With HSE06, we obtain for a (001) film of WAl (about 12 Å thick ({100} on the underlying cubic axes), with Cu for the outermost Al) a computed band gap of 0.00 eV.
Calculations on Au<sub>5</sub>Cu<sub>4</sub>Ga<sub>2</sub> in C2/m with HSE06 yield a density of states within about 0.4 eV of the Fermi level of 0.225 states/eV per atom.
With PBEsol, we obtain for a neutral Fe vacancy in LiMgFeO<sub>3</sub> in C2 (36-atom supercell, elemental reference states) (remark: doubtful) a formation energy of 1.65 eV.
Calculations on Cl on the O site in Ni<sub>2</sub>GeO<sub>4</sub> in Fd-3m (1 of 32 replaced) with LDA (remark: doubtful: it includes the strain energy of another functional's geometry) yield a substitution energy of 3.42 eV.
With r2SCAN, we obtain for neutral Au on the Al site in HfAuAl in F-43m (48 atoms per supercell) a mean outward shift of the defect site's first shell of neighbours of 0.160 Å and a largest shift of a host atom of 0.160 Å.
Calculations on the BaIrNiCu (11-20) surface in R3m (6.3 Å thick) with HISS yield a work function of 3.01 eV.
With PBEsol, we obtain for the Co<sub>3</sub>Zn (11-20) surface in R-3m (7.5 Å thick) a net magnetic moment of 1.20 μB/atom.
Calculations on K<sub>3</sub>Na<sub>3</sub>AsP<sub>2</sub>H<sub>3</sub> in R3 with BLYP yield a hole mass (harmonic mean over directions) of 1.000 m_e and an energy of mixing from KNaPH and KNaAsH in the P3m1 structure of 0.654 meV/atom.
With AM05, we obtain for C on the N site (site 2 of 2) in Ga<sub>7</sub>N<sub>2</sub>P<sub>3</sub>As<sub>2</sub> in P1 (1 of 4 replaced) a computed gap between filled and empty levels of 0.000 eV.
With HSE06, we obtain for Cd on the Zn site in Y<sub>4</sub>PtZn<sub>2</sub>Al in R-3m (1 of 8 replaced) a density of states within about 0.4 eV of the Fermi level of 0.436 states/eV per atom.
Calculations on the (100) surface of PtPdZn4 in C2/m (12.2 Å film) with r2SCAN yield a computed band gap of 0.00 eV.
With MS0, we obtain for the MgCdZn<sub>3</sub>Te<sub>5</sub> (100) surface in Imm2 (6.6 Å thick) an electron affinity of 3.46 eV.
Calculations on RuPt8 in I4/mmm with PBEsol (remark: doubtful: the cells may be in different spin or electronic states, so their differences needn't come from the stated change) yield a volume of 14.8 Å³/atom.
With PBEsol, we obtain for TiAu<sub>3</sub>Zn<sub>3</sub> in R-3 a lattice constant a of 6.655 Å, a lattice constant c of 18.01 Å, a density of 12.04 g/cm³, a mean distance to the nearest neighbour of 2.564 Å and a shortest distance between two atoms of 2.545 Å.
Calculations on the LaIrGeN (100) surface in P4/nmm (12.1 Å thick) with PBEsol yield a computed band gap of 0.00 eV.
Calculations on the AuCuSi (110) surface in F-43m (8.1 Å thick) with HSE06 yield a computed band gap of 0.00 eV.
Calculations on the (100) surface of CoIn2 in Fddd (6.4 Å film) with PBEsol yield a net magnetic moment of 0.24 μB/atom.
Calculations on Sr<sub>6</sub>CuAg<sub>5</sub>Zn<sub>6</sub> in P-62m with HSE12s (remark: doubtful: it includes the strain energy of another functional's geometry) yield an energy of mixing from SrAgZn and SrCuZn in the P-62m structure of -1.075 meV/atom.
With r2SCAN, we obtain for the IrIn<sub>2</sub> (101) surface in I4/mcm (4.3 Å thick) a surface energy of 0.90 J/m2.
Calculations on Ru substituting for Pt (site 1 of 3) in La2Pt4CuSi3 in C222 (1 in 12) with PBEsol yield a density of states within about 0.4 eV of the Fermi level of 0.517 states/eV per atom.
With MACE-MPA-0 (machine-learned potential), we obtain for Li on the Ni site in NiCuGa<sub>4</sub> in Fmmm (1 of 4 replaced) a substitution energy of 0.84 eV.
Calculations on the LaAu<sub>2</sub>GaSn (100) surface in P4/nmm (6.8 Å thick) with optB88-vdW yield a work function of 3.90 eV.
With r2SCAN+D3(BJ)+SOC, we obtain for the In<sub>3</sub>NP<sub>2</sub> (110) surface in Cmc2<sub>1</sub> (11.5 Å thick) an electron affinity of 4.35 eV.
Calculations on the (100) surface of Hf2Zr2CN in Cmmm (3.8 Å film) with PBEsol yield a surface energy of 2.27 J/m2.